Relaxed structures from a DFT study of interstitial O near the interface of ZrO2/SiO2 on Si(001)

They can include metastable forms and reference structures, such as a clean host or a free molecule. Learned potentials proposed many of the starting structures, and made any amorphous part.

A periodic cell (H4O131Si122Zr33), relaxed in r2SCAN:
290
Lattice="10.8885 0 0 0 10.8885 0 1.0815 -0.3679 38.1182" pbc="T T T"
O 2.81 2.763 0.208
O 8.316 8.142 0.224
Si 4.025 3.85 0.295
Si 9.416 9.341 0.297
Si 1.996 7.064 0.443
Si 1.571 1.732 0.451
Si 7.205 6.99 0.515
Si 4.096 9.401 0.451
Si 7.522 1.82 0.607
Si 9.186 3.598 0.644
Si 2.822 0.066 1.648
Si 0.222 8.192 1.56
Si 5.666 2.79 1.67
Si 3.037 5.466 1.748
Si 8.462 0.05 1.785
Si 8.306 5.406 1.825
Si 5.631 8.207 1.767
Si 0.093 2.77 1.895
Si 4.268 1.393 3.006
Si 9.778 6.823 3.022
Si 1.521 9.549 3.032
Si 1.558 4.169 3.099
Si 7.016 9.585 3.091
Si 9.778 1.315 3.249
Si 6.919 4.119 3.179
Si 4.34 6.819 3.157
Si 5.616 0.042 4.423
Si 2.925 2.753 4.408
Si 2.905 8.203 4.415
Si 8.396 8.182 4.405
Si 0.255 -0.036 4.535
Si 8.337 2.728 4.478
Si 0.21 5.511 4.462
Si 5.641 5.48 4.563
Si 1.604 1.389 5.826
Si 6.973 1.379 5.818
Si 4.246 4.096 5.835
Si 9.728 4.114 5.805
Si 7.051 6.849 5.838
Si 1.562 6.859 5.814
Si 9.728 9.513 5.832
Si 4.274 9.556 5.799
Si 8.355 0.013 7.149
Si 2.944 0.032 7.199
Si 0.207 2.746 7.164
Si 5.629 2.745 7.175
Si 2.904 5.486 7.167
Si 8.387 5.466 7.199
Si 5.654 8.204 7.171
Si 11.088 8.172 7.198
Si 9.711 1.377 8.511
Si 1.555 4.13 8.527
Si 6.994 4.096 8.534
Si 4.288 6.822 8.528
Si 1.562 9.542 8.537
Si 7.021 9.56 8.539
Si 4.308 1.393 8.562
Si 9.738 6.822 8.575
Si 5.688 0.037 9.907
Si 11.049 -0.007 9.867
Si 8.341 2.72 9.889
Si 2.947 2.798 9.874
Si 5.642 5.459 9.899
Si 11.092 5.456 9.923
Si 2.944 8.192 9.894
Si 8.361 8.191 9.915
Si 1.555 1.393 11.112
Si 9.678 4.096 11.236
Si 4.348 9.547 11.236
Si 7.021 1.371 11.326
Si 4.311 4.116 11.311
Si 1.579 6.832 11.258
Si 6.984 6.828 11.262
Si 9.698 9.55 11.306
Si 2.961 0.098 12.44
Si 11.054 2.667 12.475
Si 2.958 5.524 12.645
Si 8.333 5.472 12.618
Si 11.102 8.186 12.618
Si 8.322 -0.026 12.739
Si 5.671 2.74 12.699
Si 5.674 8.193 12.672
Si 1.524 4.051 13.755
Si 1.663 9.619 13.784
Si 4.273 1.32 13.973
Si 9.779 1.336 13.972
Si 9.727 6.827 13.975
Si 7.008 4.13 14.073
Si 4.249 6.925 14.087
Si 6.994 9.493 14.199
Si 2.619 2.525 15.109
Si 10.934 5.195 15.117
Si 0.553 0.193 15.206
Si 8.724 2.98 15.235
Si 3.271 8.777 15.258
Si 5.085 10.408 15.285
Si 5.843 5.774 15.358
Si 8.233 7.857 15.503
O 1.562 1.399 15.657
O 9.841 4.096 15.724
O 7.052 6.775 15.811
H 0.839 5.824 16.196
O 3.057 3.34 16.446
O 8.172 2.205 16.565
O 11.19 10.249 16.601
H 5.357 -0.047 16.687
O 2.475 8.64 16.718
O 5.104 5.419 16.767
O 8.903 8.114 16.99
Si 1.276 9.36 17.569
O 6.475 3.573 17.947
Si 2.586 3.391 17.994
O 10.022 5.928 18.02
Si 7.86 2.739 18.061
O 1.063 3.992 18.107
Si 5.304 4.664 18.173
Si 9.775 7.517 18.233
O 11.215 8.254 18.269
O 9.226 3.491 18.549
O 2.664 1.906 18.602
O 3.82 4.216 18.681
Si 10.501 4.516 18.679
O 1.973 10.261 18.717
O 7.459 1.527 19.024
O 5.924 5.597 19.345
Si 2.067 0.758 19.552
O 8.99 7.751 19.662
O 0.567 1.259 19.939
O 6.647 10.108 20.023
O 10.74 4.774 20.249
Si 7.536 0.565 20.305
O 9.126 0.25 20.491
O 2.95 0.569 20.89
Si 6.38 5.209 20.854
Si 10.392 1.023 21.109
O 7.833 4.564 21.109
Si 9.197 8.011 21.256
Zr 5.971 8.825 21.354
O 5.306 4.153 21.495
O 6.361 6.671 21.572
O 10.392 8.96 21.591
O 7.083 1.226 21.7
O 3.272 5.747 21.744
O 10.03 2.412 21.929
Zr 9.73 4.472 21.863
O 4.127 8.23 21.969
O 9.331 6.611 22.12
O 7.858 8.607 22.073
O 2.872 3.136 22.205
O 1.536 7.647 22.244
Si 3.915 4.354 22.261
O 11.049 0.279 22.397
Si 3.013 7.164 22.464
O 5.338 10.318 22.631
Zr 3.175 1.016 22.812
O 11.309 4.81 23.202
Zr 0.678 9.214 23.185
Zr 7.586 6.639 23.395
O 2.569 9.948 23.356
Zr 6.596 0.862 23.603
O 4.905 1.965 23.669
O 1.624 1.798 23.814
O 3.875 4.574 23.919
O 6.474 5.012 23.93
Zr 10.44 1.532 24.039
O 8.867 4.872 23.996
O 8.424 2.002 24.079
O 3.34 7.184 24.131
O 5.887 7.62 24.13
Zr 1.863 3.82 24.224
Zr 4.432 9.198 24.214
Zr 10.432 6.017 24.819
O 11.464 7.829 24.77
O 10.643 10.598 24.827
O 8.73 7.46 24.859
O 6.254 10.145 24.95
Zr 7.533 3.623 25.142
Zr 5.036 5.932 25.097
O 3.734 0.303 25.162
O 10.996 3.085 25.331
O 6.602 1.677 25.633
O 1.388 5.463 25.557
Zr 4.548 2.205 25.817
O 2.721 3.019 25.988
O 5.6 4.009 26.065
Zr 2.142 7.303 26.126
O 3.734 8.742 26.131
O 6.708 6.266 26.447
O 3.764 6.014 26.646
O 8.598 9.771 26.606
O 9.778 5.988 26.698
Zr 6.802 -0.226 26.849
Zr 8.3 7.595 26.874
Zr 10.52 10.402 26.902
O 1.484 0.78 26.986
O 1.304 9.124 26.992
Zr 3.048 10.457 27.018
O 9.935 1.457 27.138
O 8.009 3.746 27.051
Zr 0.95 2.733 27.242
O 4.736 0.876 27.455
O 6.489 8.829 27.687
Zr 6.51 4.905 28.038
O 9.992 7.968 28.097
O 1.869 6.846 28.182
O 7.289 1.12 28.315
O 10.41 3.929 28.32
O 2.267 3.767 28.443
Zr 8.916 2.48 28.55
O 4.913 3.667 28.626
Zr 3.369 5.478 28.652
O 8.037 6.193 28.689
Zr 9.977 5.882 28.872
O 5.22 6.399 29.006
O 2.843 9.638 28.993
O 10.632 10.335 29.017
Zr 0.86 8.523 29.118
Zr 5.624 1.85 29.363
O 0.88 1.883 29.502
Zr 5.799 8.345 29.548
O 7.315 3.451 29.567
O 5.416 10.492 29.831
O 3.715 1.48 30.003
Zr 2.352 2.961 30.347
O 11.035 6.994 30.263
O 9.247 1.832 30.458
O 2.832 5.142 30.541
O 7.42 8.257 30.554
Zr 10.901 0.486 30.748
Zr 3.58 10.35 30.685
O 9.571 4.609 30.913
O 1.018 9.38 31.033
O 4.452 8.484 31.102
O 5.907 2.397 31.431
Zr 7.946 3.225 31.589
O 1.945 0.889 31.772
O 1.084 3.664 31.874
O 3.623 3.409 32.097
Si 10.604 4.497 32.14
Si 7.732 8.434 32.13
O 7.071 4.921 32.26
Zr 11.19 7.915 32.332
O 9.195 7.884 32.398
O 9.911 0.032 32.456
O 2.436 7.227 32.481
O 7.466 9.971 32.545
Zr 2.556 5.168 32.645
Si 4.854 2.568 32.671
O 11.228 5.855 32.719
O 7.893 1.714 32.873
O 6.55 7.593 32.945
O 3.162 9.84 32.897
Si 8.46 0.235 33.138
O 4.226 1.113 33.05
Si 2.715 0.484 33.169
O 4.765 5.969 33.167
Zr 4.096 7.982 33.155
O 9.818 3.624 33.297
Si 6.412 5.946 33.288
O 5.431 3.253 34.035
O 11.194 8.747 34.157
O 1.871 0.78 34.481
O 2.927 4.414 34.506
O 1.883 5.415 34.739
O 7.236 5.828 34.693
O 8.381 0.058 34.765
Si 10.051 3.466 34.952
O 3.417 7.621 35.048
O 11.561 2.89 35.319
O 8.862 2.528 35.483
O 9.693 4.946 35.508
O 9.25 7.501 35.45
O 3.599 2.248 35.607
Si 5.163 2.708 35.566
Si 10.686 8.277 35.607
O 6.303 1.539 35.702
Si 1.988 1.909 35.653
Si 8.515 6.071 35.677
Si 7.912 1.239 35.767
Si 2.366 6.647 35.78
O 11.813 7.242 36.154
O 5.442 3.744 36.804
O 10.65 9.389 36.821
O 1.832 1.239 37.129
O 2.842 5.913 37.136
O 7.877 6.008 37.172
O 8.227 0.779 37.275
H 10.765 3.644 37.436
H 5.819 9.601 37.353
O 4.092 7.894 38.096

A periodic cell (H4O131Si122Zr33), relaxed in r2SCAN:
290
Lattice="10.8885 0 0 0 10.8885 0 1.0815 -0.3679 38.1182" pbc="T T T"
O 2.83 2.701 0.14
O 8.372 8.075 0.23
Si 1.43 1.886 0.275
Si 4.01 3.83 0.293
Si 9.491 9.259 0.306
Si 2.03 7.034 0.39
Si 7.25 6.937 0.527
Si 4.226 9.261 0.491
O 1.867 0.365 0.612
Si 7.513 1.798 0.563
Si 9.178 3.58 0.616
Si 0.282 8.134 1.58
Si 8.481 0.008 1.721
Si 5.669 2.757 1.659
Si 3.029 5.434 1.74
Si 8.327 5.356 1.833
Si 5.71 8.1 1.826
Si 2.957 10.716 1.758
Si 0.084 2.794 1.885
Si 4.284 1.352 3.003
Si 9.812 6.773 3.023
Si 1.57 4.145 3.106
Si 1.569 9.422 3.122
Si 7.062 9.553 3.087
Si 9.805 1.262 3.197
Si 6.937 4.062 3.179
Si 4.362 6.736 3.175
Si 5.641 -0.004 4.417
Si 2.934 2.71 4.404
Si 8.433 8.144 4.403
Si 8.367 2.664 4.461
Si 0.225 5.465 4.482
Si 2.948 8.098 4.48
Si 0.274 10.806 4.522
Si 5.665 5.411 4.578
Si 1.618 1.343 5.82
Si 6.998 1.328 5.816
Si 4.262 4.037 5.843
Si 9.742 4.058 5.804
Si 7.075 6.806 5.831
Si 4.307 9.507 5.808
Si 9.755 9.471 5.836
Si 1.581 6.784 5.857
Si 2.964 -0.013 7.193
Si 8.376 -0.037 7.153
Si 0.225 2.698 7.166
Si 5.652 2.692 7.176
Si 2.927 5.417 7.194
Si 8.406 5.42 7.195
Si 0.222 8.131 7.208
Si 5.684 8.157 7.178
Si 9.728 1.332 8.513
Si 1.571 4.071 8.543
Si 7.01 4.055 8.532
Si 4.309 6.777 8.532
Si 1.584 9.502 8.54
Si 7.044 9.515 8.547
Si 4.327 1.346 8.563
Si 9.755 6.778 8.575
Si 5.706 -0.005 9.908
Si 11.069 -0.047 9.87
Si 2.967 2.746 9.884
Si 8.358 2.681 9.888
Si 5.662 5.417 9.903
Si 11.108 5.414 9.925
Si 8.382 8.147 9.921
Si 2.964 8.152 9.895
Si 1.572 1.35 11.122
Si 9.69 4.058 11.236
Si 4.363 9.511 11.237
Si 7.036 1.335 11.326
Si 4.328 4.077 11.314
Si 1.595 6.795 11.256
Si 7 6.789 11.266
Si 9.718 9.512 11.309
Si 2.979 0.059 12.449
Si 11.068 2.632 12.475
Si 8.348 5.436 12.62
Si 2.975 5.491 12.643
Si 11.122 8.15 12.621
Si 8.339 -0.06 12.736
Si 5.689 2.704 12.703
Si 5.688 8.16 12.669
Si 1.536 4.021 13.749
Si 1.677 9.585 13.792
Si 4.289 1.29 13.979
Si 9.79 1.306 13.973
Si 9.741 6.795 13.974
Si 7.019 4.101 14.078
Si 4.259 6.902 14.083
Si 7.006 9.463 14.192
Si 2.631 2.501 15.107
Si 10.949 5.166 15.115
Si 0.565 0.168 15.205
Si 8.737 2.953 15.238
Si 3.284 8.752 15.268
Si 5.101 10.378 15.289
Si 5.852 5.755 15.351
Si 8.244 7.833 15.494
O 1.576 1.373 15.654
O 9.858 4.066 15.724
O 7.068 6.747 15.81
H 0.856 5.796 16.192
O 3.057 3.329 16.44
O 8.185 2.187 16.573
O 11.202 10.231 16.603
H 5.382 -0.081 16.689
O 2.493 8.631 16.734
O 5.088 5.422 16.753
O 8.913 8.112 16.976
Si 1.287 9.348 17.576
O 6.49 3.601 17.914
Si 2.587 3.386 17.988
O 10.018 5.924 18.004
Si 7.86 2.748 18.056
O 1.067 3.992 18.107
Si 5.303 4.671 18.159
Si 9.778 7.515 18.223
O 11.224 8.239 18.268
O 2.659 1.9 18.593
O 9.23 3.49 18.552
O 3.825 4.207 18.673
Si 10.503 4.518 18.673
O 1.966 10.257 18.729
O 7.423 1.558 19.03
O 5.915 5.612 19.327
Si 2.055 0.762 19.551
O 8.988 7.761 19.645
O 11.444 1.272 19.928
O 6.624 10.135 20.021
O 10.737 4.796 20.241
Si 7.514 0.591 20.305
O 9.107 0.283 20.477
Si 6.363 5.241 20.841
O 2.933 0.591 20.894
Si 10.374 1.053 21.096
O 7.816 4.6 21.103
Si 9.187 8.042 21.237
Zr 5.947 8.858 21.356
O 5.286 4.189 21.483
O 6.34 6.708 21.549
O 10.376 8.999 21.569
O 7.067 1.249 21.703
O 3.25 5.786 21.726
Zr 9.715 4.506 21.85
O 10.013 2.446 21.911
O 4.094 8.272 21.931
O 9.324 6.647 22.109
O 7.847 8.635 22.053
O 2.852 3.172 22.191
Si 3.892 4.393 22.244
O 1.508 7.682 22.233
O 11.023 0.315 22.39
Si 2.988 7.206 22.442
O 5.309 10.36 22.631
Zr 3.158 1.056 22.81
O 11.29 4.851 23.189
Zr 11.544 9.253 23.172
Zr 7.572 6.686 23.373
O 2.545 9.985 23.353
Zr 6.571 0.899 23.604
O 4.887 2.013 23.664
O 1.6 1.84 23.802
O 3.85 4.618 23.901
O 6.453 5.064 23.901
Zr 10.417 1.573 24.025
O 8.847 4.916 23.984
O 8.4 2.044 24.065
O 3.321 7.231 24.111
O 5.864 7.675 24.087
Zr 1.841 3.862 24.21
Zr 4.405 9.243 24.208
Zr 10.411 6.064 24.804
O 8.71 7.51 24.84
O 11.443 7.876 24.761
O 10.614 10.642 24.82
O 6.223 10.188 24.954
Zr 7.509 3.67 25.113
Zr 5.011 5.984 25.062
O 3.706 0.357 25.151
O 10.972 3.13 25.315
O 1.366 5.509 25.545
O 6.579 1.722 25.63
Zr 4.527 2.259 25.814
O 2.697 3.068 25.976
O 5.582 4.066 26.028
Zr 2.116 7.35 26.118
O 3.704 8.791 26.122
O 6.679 6.331 26.412
O 3.743 6.063 26.619
O 8.571 9.821 26.602
O 9.763 6.053 26.683
Zr 6.773 -0.177 26.852
Zr 8.277 7.646 26.856
Zr 10.492 10.456 26.895
O 1.453 0.831 26.971
O 7.988 3.805 27.02
O 1.273 9.174 26.987
Zr 3.015 10.509 27.003
O 9.906 1.511 27.127
Zr 0.92 2.784 27.226
O 4.704 0.926 27.449
O 6.459 8.877 27.68
Zr 6.484 4.965 27.993
O 9.966 8.023 28.102
O 1.85 6.898 28.175
O 7.262 1.18 28.308
O 10.385 3.987 28.301
O 2.238 3.805 28.433
Zr 8.886 2.543 28.531
O 4.888 3.708 28.555
Zr 3.341 5.513 28.621
O 8.008 6.251 28.649
Zr 9.948 5.938 28.865
O 5.192 6.437 28.978
O 2.798 9.712 28.989
O 10.595 10.398 29.011
Zr 0.827 8.58 29.117
Zr 5.591 1.926 29.339
O 0.848 1.936 29.49
O 7.28 3.522 29.538
Zr 5.758 8.376 29.534
O 5.396 10.553 29.815
O 3.698 1.561 30.009
Zr 2.307 3.011 30.348
O 11.022 7.039 30.264
O 9.223 1.931 30.446
O 2.848 5.159 30.516
O 7.373 8.251 30.541
Zr 10.86 0.55 30.743
Zr 3.576 10.409 30.666
O 9.519 4.744 30.853
O 0.944 9.446 31.038
O 4.409 8.536 31.075
O 5.81 2.586 31.398
Zr 7.888 3.32 31.561
O 1.931 0.955 31.747
O 1 3.75 31.824
Si 10.534 4.596 32.091
Si 7.673 8.473 32.114
O 3.47 3.442 32.243
O 7.051 5.027 32.253
Zr 11.137 7.98 32.33
O 9.842 0.124 32.447
O 2.381 7.289 32.438
O 9.139 7.934 32.402
O 7.408 10.024 32.469
Zr 2.48 5.251 32.632
Si 4.806 2.671 32.679
O 7.776 1.767 32.792
O 11.188 5.901 32.771
O 6.477 7.665 32.947
O 3.149 9.918 32.883
O 4.244 1.183 33.049
Si 8.367 0.302 33.086
Si 2.719 0.568 33.138
O 4.701 6.01 33.148
O 9.668 3.707 33.186
Zr 4.038 8.04 33.172
Si 6.346 6.016 33.284
O 5.432 3.38 34.013
O 11.166 8.783 34.151
O 1.874 0.912 34.435
O 2.396 5.262 34.598
O 8.228 0.123 34.709
O 7.131 5.918 34.712
Si 9.914 3.542 34.838
O 3.365 7.669 35.025
O 11.463 3.05 35.105
O 8.76 2.576 35.395
O 9.581 4.997 35.432
Si 1.893 2.134 35.508
O 3.457 2.638 35.463
Si 5.091 2.857 35.537
O 9.207 7.546 35.456
Si 2.395 6.498 35.641
Si 10.718 8.187 35.577
Si 7.79 1.305 35.719
O 6.175 1.626 35.685
Si 8.436 6.135 35.668
O 11.77 7.008 35.924
O 5.407 3.826 36.814
O 10.803 9.25 36.831
O 1.682 1.548 36.988
O 2.827 5.906 37.095
O 8.156 0.839 37.213
O 7.85 6.022 37.179
H 10.736 3.643 37.401
H 5.942 9.541 37.429
O 4.191 7.813 38.072

A periodic cell (H4O131Si122Zr33), relaxed in HSE06:
290
Lattice="10.8885 0 0 0 10.8885 0 1.0815 -0.3679 38.1182" pbc="T T T"
O 2.934 2.673 0.245
Si 4.11 3.8 0.325
O 8.39 8.079 0.256
Si 9.506 9.26 0.302
Si 2.054 7.066 0.383
Si 7.248 6.963 0.548
Si 4.183 9.367 0.504
Si 1.772 1.58 0.572
Si 7.591 1.803 0.596
Si 9.231 3.588 0.639
Si 0.302 8.15 1.581
Si 8.528 0.007 1.748
Si 5.747 2.752 1.703
Si 3.08 5.448 1.706
Si 2.965 -0.013 1.8
Si 0.177 2.722 1.826
Si 5.7 8.17 1.817
Si 8.353 5.369 1.857
Si 9.841 6.788 3.032
Si 4.38 1.369 3.082
Si 1.617 4.133 3.065
Si 1.577 9.492 3.087
Si 7.094 9.566 3.102
Si 9.84 1.293 3.208
Si 6.975 4.088 3.212
Si 4.38 6.77 3.16
Si 2.981 2.735 4.414
Si 2.962 8.148 4.445
Si 8.463 8.155 4.412
Si 5.712 0.007 4.467
Si 8.407 2.69 4.475
Si 0.273 5.462 4.456
Si 0.297 10.834 4.534
Si 5.681 5.446 4.577
Si 1.656 1.364 5.823
Si 7.054 1.353 5.843
Si 9.788 4.078 5.805
Si 1.613 6.809 5.827
Si 7.103 6.823 5.836
Si 4.335 9.519 5.81
Si 9.783 9.49 5.84
Si 4.293 4.068 5.852
Si 2.996 0.003 7.194
Si 8.418 -0.018 7.17
Si 0.261 2.715 7.169
Si 5.684 2.714 7.179
Si 8.439 5.434 7.192
Si 2.953 5.451 7.187
Si 0.252 8.14 7.197
Si 5.71 8.171 7.181
Si 9.767 1.351 8.523
Si 1.601 4.097 8.537
Si 7.043 4.072 8.534
Si 4.337 6.795 8.536
Si 1.613 9.514 8.533
Si 7.07 9.532 8.547
Si 4.356 1.364 8.561
Si 9.783 6.794 8.571
Si 5.731 0.01 9.907
Si 11.101 -0.038 9.869
Si 8.386 2.695 9.889
Si 2.994 2.767 9.877
Si 5.689 5.43 9.9
Si 11.134 5.429 9.921
Si 2.99 8.169 9.895
Si 8.406 8.161 9.916
Si 1.599 1.365 11.115
Si 9.717 4.075 11.233
Si 4.389 9.526 11.238
Si 7.061 1.347 11.324
Si 4.353 4.092 11.31
Si 1.619 6.809 11.252
Si 7.023 6.803 11.26
Si 9.742 9.524 11.303
Si 3.004 0.076 12.444
Si 11.089 2.641 12.467
Si 2.998 5.504 12.639
Si 8.37 5.45 12.612
Si 11.141 8.158 12.614
Si 8.36 -0.054 12.729
Si 5.708 2.716 12.696
Si 5.711 8.168 12.666
Si 1.556 4.032 13.74
Si 1.698 9.595 13.777
Si 4.308 1.305 13.976
Si 9.806 1.315 13.963
Si 9.758 6.806 13.97
Si 7.039 4.114 14.063
Si 4.282 6.912 14.084
Si 7.029 9.467 14.185
Si 2.642 2.51 15.103
Si 10.958 5.167 15.102
Si 0.582 0.172 15.187
Si 8.744 2.957 15.228
Si 3.304 8.767 15.257
Si 5.123 10.386 15.271
Si 5.875 5.758 15.351
Si 8.262 7.839 15.498
O 1.589 1.376 15.625
O 9.865 4.069 15.7
O 7.084 6.756 15.799
H 0.853 5.785 16.193
O 3.035 3.327 16.449
O 8.182 2.197 16.56
O 11.223 10.24 16.586
H 5.407 -0.08 16.672
O 2.516 8.656 16.724
O 5.132 5.401 16.756
O 8.924 8.108 16.984
Si 1.305 9.364 17.565
O 6.469 3.547 17.941
Si 2.573 3.394 17.997
O 10.039 5.938 18.033
Si 7.861 2.73 18.053
O 1.061 4.007 18.132
Si 5.309 4.647 18.164
Si 9.798 7.527 18.234
O 11.241 8.255 18.254
O 9.214 3.505 18.533
O 2.635 1.916 18.62
O 3.82 4.213 18.662
Si 10.492 4.52 18.69
O 1.972 10.271 18.725
O 7.47 1.525 19.029
O 5.922 5.571 19.343
Si 2.039 0.766 19.565
O 9.024 7.777 19.664
O 11.418 1.245 19.942
O 6.615 10.123 20.039
Si 7.506 0.576 20.323
O 10.69 4.759 20.267
O 9.091 0.261 20.535
O 2.908 0.603 20.912
Si 6.334 5.213 20.869
Si 10.366 1.036 21.125
O 7.78 4.571 21.159
Si 9.171 8.017 21.266
Zr 5.935 8.837 21.358
O 5.238 4.182 21.504
O 6.308 6.684 21.565
O 7.034 1.241 21.708
O 10.332 8.978 21.666
O 3.213 5.785 21.755
O 10.002 2.426 21.942
Zr 9.682 4.486 21.878
O 4.094 8.259 21.959
O 9.288 6.612 22.118
O 7.814 8.59 22.057
O 2.81 3.176 22.229
O 1.506 7.705 22.248
Si 3.851 4.391 22.272
O 11.034 0.307 22.411
Si 2.976 7.208 22.465
O 5.346 10.304 22.652
Zr 3.099 1.058 22.829
O 11.239 4.82 23.227
Zr 11.542 9.251 23.207
Zr 7.535 6.66 23.385
O 2.549 9.983 23.364
Zr 6.54 0.889 23.605
O 4.841 1.966 23.662
O 1.566 1.844 23.82
O 3.813 4.612 23.926
O 6.422 5.05 23.924
Zr 10.394 1.571 24.037
O 8.81 4.907 24.006
O 8.371 2.032 24.083
O 3.304 7.227 24.131
O 5.84 7.646 24.121
Zr 1.807 3.855 24.25
Zr 4.398 9.23 24.22
O 10.587 -0.24 24.83
Zr 10.377 6.06 24.812
O 8.676 7.48 24.846
O 11.421 7.862 24.77
O 6.185 10.191 24.979
Zr 7.47 3.655 25.124
Zr 4.984 5.963 25.085
O 3.671 0.349 25.177
O 10.956 3.093 25.345
O 1.329 5.509 25.549
O 6.534 1.717 25.617
Zr 4.491 2.227 25.813
O 2.669 3.05 25.994
O 5.549 4.046 26.038
Zr 2.099 7.334 26.13
O 3.662 8.79 26.123
O 6.646 6.308 26.423
O 3.712 6.048 26.634
O 8.549 9.803 26.612
O 9.723 6.034 26.68
Zr 6.759 -0.199 26.86
Zr 8.25 7.62 26.856
Zr 10.47 10.448 26.898
O 1.418 0.806 26.97
O 7.944 3.789 27.025
O 1.238 9.152 26.991
Zr 2.975 10.493 27.012
O 9.882 1.488 27.166
Zr 0.893 2.753 27.255
O 4.662 0.924 27.455
O 6.445 8.859 27.674
Zr 6.445 4.946 27.987
O 9.932 7.982 28.103
O 1.856 6.897 28.187
O 7.213 1.173 28.299
O 10.349 3.957 28.29
Zr 8.842 2.534 28.527
O 2.201 3.791 28.457
O 4.857 3.692 28.562
Zr 3.31 5.491 28.645
O 7.966 6.236 28.634
Zr 9.899 5.91 28.852
O 5.166 6.406 28.974
O 2.737 9.725 28.993
O 10.575 10.365 28.995
Zr 11.673 8.547 29.108
Zr 5.546 1.921 29.326
O 0.854 1.899 29.492
O 7.225 3.485 29.538
Zr 5.755 8.339 29.519
O 5.37 10.505 29.785
O 3.679 1.536 30.038
O 10.987 6.994 30.24
O 9.206 1.92 30.421
Zr 2.284 2.981 30.361
O 2.849 5.091 30.537
O 7.36 8.287 30.535
Zr 3.583 10.373 30.641
Zr 10.84 0.514 30.717
O 9.453 4.74 30.785
O 4.374 8.475 31.009
O 11.756 9.393 31.021
O 5.765 2.558 31.412
Zr 7.828 3.273 31.55
O 1.869 0.909 31.793
O 0.924 3.73 31.776
Si 10.462 4.589 32.019
Si 7.647 8.44 32.114
O 3.418 3.391 32.3
O 7.012 4.96 32.3
Zr 11.092 7.934 32.308
O 9.816 0.062 32.38
O 2.332 7.21 32.408
O 9.102 7.872 32.393
O 7.388 9.966 32.555
Si 4.764 2.61 32.702
Zr 2.399 5.181 32.654
O 11.13 5.858 32.745
O 7.767 1.706 32.762
O 3.154 9.842 32.787
O 6.426 7.614 32.886
O 4.211 1.11 33.017
Si 8.38 0.259 33.078
Si 2.705 0.469 33.13
O 9.511 3.747 33.089
Zr 3.992 7.959 33.103
O 4.664 5.959 33.153
Si 6.301 5.984 33.286
O 5.429 3.243 34.056
O 11.129 8.734 34.124
O 1.978 0.642 34.533
O 2.365 5.252 34.604
O 8.385 0.113 34.709
O 11.239 2.99 34.699
Si 9.688 3.588 34.733
O 7.053 5.971 34.735
O 3.327 7.672 34.965
O 8.594 2.637 35.378
O 9.469 5.028 35.377
O 9.171 7.571 35.476
O 3.656 2.276 35.613
Si 5.221 2.68 35.585
Si 2.38 6.507 35.621
Si 10.698 8.175 35.569
Si 7.868 1.231 35.741
O 6.251 1.429 35.711
Si 8.363 6.184 35.678
Si 2.229 1.574 35.825
O 11.806 2.588 35.946
O 11.75 6.997 35.917
O 5.531 3.687 36.831
O 10.803 9.237 36.823
O 2.861 5.971 37.076
O 2.236 0.773 37.22
O 8.303 0.835 37.228
O 7.826 6.059 37.203
H 10.635 3.75 37.421
H 5.906 9.624 37.435
O 4.17 7.898 38.107
